crystal, space group, case, functional, remark, result
sapphire (aluminum oxide), -, "Va_O-Ga_Al complex, charge -1, spin 1/2, about C1 symmetry, nucleus: O with 4 Al at 1.83 to 2.00 Å, 2.9 Å from the atom with the most spin", r2SCAN on HSE06 geometries, -, ¹⁷O nuclear quadrupole coupling e²Qq/h 2.15 MHz; spin density integrated over the atom's Voronoi cell 0.031 electrons
monoclinic gallium(III) oxide, -, "H_i-Ca_Ga complex, charge +1, spin 1/2, on the Ga site with 6 O at a mean 2.00 Å, about C1 symmetry, nucleus: O with 3 Ga at 1.84 to 1.98 Å, 2.78 Å from the atom with the most spin", r2SCAN on HSE06 geometries, -, ¹⁷O nuclear quadrupole coupling e²Qq/h 3.27 MHz; spin density integrated over the atom's Voronoi cell 0.108 electrons
monoclinic hafnia, "P2_1/c, monoclinic", "Li_i-C_O complex, charge 0, spin 1/2, on the O site with 4 Hf at a mean 2.20 Å, about C1 symmetry, nucleus: O with 3 Hf at 2.04 to 2.15 Å, 2.9 Å from the atom with the most spin", HSE06, "the sign means little, as η is near 1", ¹⁷O nuclear quadrupole coupling e²Qq/h -0.71 MHz; nuclear quadrupole coupling asymmetry η 0.92
zircon-type hafnium orthosilicate, -, "point defect Mn_Hf, charge +2, spin 5/2, about Cs symmetry, nucleus: O with 1 Si at 1.66 Å, 1 Mn at 1.85 Å and 1 Hf at 2.21 Å, 1.85 Å from the atom with the most spin", r2SCAN on HSE06 geometries, "the sign means little, as η is near 1", ¹⁷O nuclear quadrupole coupling e²Qq/h 5.26 MHz
monoclinic zirconium dioxide, -, "H_i-Ta_Zr complex, charge -1, spin 1/2, about C1 symmetry, nucleus: O with 3 Zr at 2.15 to 2.20 Å, 1 H at 2.25 Å and 1 Ta at 2.25 Å, 2.25 Å from the atom with the most spin", r2SCAN on HSE06 geometries, -, ¹⁷O nuclear quadrupole coupling e²Qq/h 0.93 MHz; spin density integrated over the atom's Voronoi cell 0.020 electrons
HZO, "Pc, monoclinic", "point defect W_Hf, polar orthorhombic phase, Hf and Zr in alternate (001) planes, charge -1, spin 3/2, about C1 symmetry, nucleus: O with 2 Zr at 2.01 to 2.14 Å and 1 W at 2.06 Å, 2.06 Å from the atom with the most spin", r2SCAN on HSE06 geometries, "the sign means little, as η is near 1", ¹⁷O nuclear quadrupole coupling e²Qq/h -2.23 MHz
bixbyite yttria, -, "point defect Zn_Y, charge +1, spin 1, on the Y site with 6 O at a mean 2.28 Å, about C2 symmetry, nucleus: O with 4 Y at 2.24 to 2.38 Å, 2.8 Å from the atom with the most spin, mean of 2 alike", PBEsol on HSE06 geometries, "a lower, rearranged state exists; the sign means little, as η is near 1", ¹⁷O nuclear quadrupole coupling e²Qq/h -1.95 MHz